Computed values

1. water-solvated [Ru(NH3)(OH)4(H2O)] complex, octahedral, S = 1: B3LYP-D4/C-PCM with no outer waters Ru-NH3 coordination bond length 2.139 Å, min. bond length (Ru-OH) 1.935 Å, longest Ru–OH bond 1.971 Å, ruthenium–water bond length 2.170 Å
2. [Ru(NH3)(OH)(H2O)4]⁺ in aqueous solution, octahedral structure, 2S + 1 = 1: B3LYP-D4/C-PCM with no outer waters Ru-NH3 coordination bond length 2.100 Å, r(Ru-OH) 2.075 Å, shortest ruthenium–water bond length 2.154 Å, longest Ru–O(H2O) bond 2.219 Å